r²SCAN+rVV10 run on AlF3 (11−20)–TiN (001) interface (remark: this method failed a lab check: a work of adhesion's change between two substrates) finished: work of separation = 0.52 J/m², work of adhesion (at most twice the metal's surface energy) = 0.52 J/m², contact angle = 135 degrees
r²SCAN+rVV10 with HSE06 band edges run on trigonal BeF2 (10-10)/orthorhombic Ca2SiO4 (100) heterointerface finished: valence offset (film less substrate) = -4.65 eV, conduction offset (film less substrate) = 0.49 eV
r²SCAN+rVV10 run on BaWO4 (101)–Pb (001) interface finished: spacing = 2.94 Å
r²SCAN+rVV10 with HSE06 band edges run on tetragonal AgTcO4 (112)/monoclinic Ta2O5 (111) heterointerface finished: valence offset (film less substrate) = -0.10 eV, conduction offset (film less substrate) = -2.27 eV
r²SCAN run on PdCu3/6H-SiC (000-1) interface finished: interface energy = 1.22 J/m²
r²SCAN+rVV10 run on bilayer La2PI2 (remark: this method failed a lab check: normal stiffness) finished: normal stiffness = 33.9 GPa/nm
r²SCAN+rVV10 run on rutile-type TiO2 (110)–Ir (001) interface finished: spacing = 1.76 Å
r²SCAN run on VIr3 on InGaAs2(110) finished: interface energy = 1.23 J/m²
r²SCAN run on C54-TiSi2(010)/Si(001) interface with Sn substituted for Si, impurity sheet density 1.35×10¹⁴ cm⁻² (remark: the contact is strongly strained; an idealized interface; this method failed its lab check) finished: segregation energy (from the interior of Si) = -0.49 eV, segregation energy (from the interior of C54-TiSi2) = -0.88 eV, partition energy (inside C54-TiSi2 less inside Si) = 0.39 eV
r²SCAN+rVV10 run on cubic Mg3NF3 (100) covered by rhombohedral BaTiO3 (11-20) finished: work of separation = 0.73 J/m², shortest distance across = 2.02 Å, interface dipole = -0.65 eV
r²SCAN run on Er3Si5/GaSb (110) interface finished: interface energy = -0.36 J/m²
r²SCAN+rVV10 run on trigonal CaIr2P2 (10-10) covered by tetragonal MoSi2 (001) finished: shortest distance across = 2.24 Å, interface dipole = 1.18 eV
r²SCAN+rVV10 run on orthorhombic MgSiN2 (010) covered by cubic Cs2TeCl6 (100) finished: work of separation = 0.30 J/m², shortest distance across = 2.50 Å, interface dipole = -1.20 eV
r²SCAN run on a-Al2O3–CdGa interface (remark: a learned potential made the glass) finished: work function of the parted electrode = 3.971 eV, unrelaxed work of separation = 0.564 J/m²
r²SCAN+rVV10 run on rock-salt PaN (100) covered by cubic Nb3Pt (100) finished: work of separation = 3.63 J/m², shortest distance across = 2.10 Å, contact potential = 0.96 eV
r²SCAN with HSE06 band edges run on a-Al2O3–crystalline W3Au interface (remark: a learned potential made the glass; doubtful) finished: hole barrier = 3.619 eV